Within rSCAN, YCu₃Al₂ in Cmmm is found to have a mean density of states in a window of roughly ±0.2 eV centred on E_F of 0.378 states/eV per atom.
Within HSEsol, Pd₃Cu₂In₂ in R3̄m (+1% biaxial strain in the (0001) plane) is found to have a mean density of states in a window of roughly ±0.2 eV centred on E_F of 0.284 states/eV per atom, a strain energy per atom of 2.757 meV/atom and a mean in-plane stress σ_∥ (positive = tensile) of 2.843 GPa.
Within MS0, In2NBi in P4/nmm (on the lattice of La2NBi) is found to have a mean density of states in a window of roughly ±0.2 eV centred on E_F of 0.605 states/eV per atom.
RhNi2Cu2Al5 in P4mm was studied in PBEsol, where its mean density of states in a window of roughly ±0.2 eV centred on E_F equals 0.352 states/eV per atom.
SrLi₂Ni in Cmcm (on the lattice of SrLi2Pd) was studied in PBEsol, where its mean density of states in a window of roughly ±0.2 eV centred on E_F equals 0.438 states/eV per atom, its VRH shear modulus G equals 13.29 GPa, its Hill-averaged Young's modulus equals 33.10 GPa, its isotropic Poisson ratio (VRH) equals 0.245, its polycrystalline P-wave velocity equals 3.671 km s⁻¹ and its shear sound speed (polycrystalline) equals 2.132 km s⁻¹.
V₂GaSi in P6₃/mmc was studied in r²SCAN, where its mean density of states in a window of roughly ±0.2 eV centred on E_F equals 0.849 states/eV per atom.
Within r²SCAN, Ni2Se in Cmcm (-2% uniaxial strain along [001]) is found to have a mean density of states in a window of roughly ±0.2 eV centred on E_F of 1.024 states/eV per atom.
CoIr₂Pd₂ in I4/mmm was studied in optPBE-vdW, where its mean density of states in a window of roughly ±0.2 eV centred on E_F equals 1.552 states/eV per atom, its spin polarization near the Fermi level equals -6.94 % and its maximum local spin moment equals 0.879 μ_B.
W2Ru3Ni in Cm was studied in r²SCAN, where its mean density of states in a window of roughly ±0.2 eV centred on E_F equals 1.007 states/eV per atom.
CoPt3Al2 in P4mm was studied in LDA (VWN), where its mean density of states in a window of roughly ±0.2 eV centred on E_F equals 0.669 states/eV per atom.
TiMoS₂Se₂ in P3m1 (-1.5% uniaxial strain along [11-20]) was studied in MGGAC, where its mean density of states in a window of roughly ±0.2 eV centred on E_F equals 0.208 states/eV per atom.
Co2AlSi2 in P-3m1 (+3.38% shear strain between [1-100] and [11-20]) was studied in LAK, where its mean density of states in a window of roughly ±0.2 eV centred on E_F equals 0.294 states/eV per atom.